Simulation summary

HgAu$_2$SnTe$_2$Se$_2$ (C2) / HSEsol / magnetization M: 0.00 μB/atom
Nd2Pt2O7 (Fd-3m) / r2SCAN+rVV10 (remark: 4f moments left out) / magnetization M: 0.00 μB/atom
BiInTe2 (R-3m) / r²SCAN / magnetization M: 0.00 μB/atom
fergusonite-type NdTaO$_4$ / r2SCAN+rVV10 (remark: 4f moments left out) / magnetization M: 0.00 μB/atom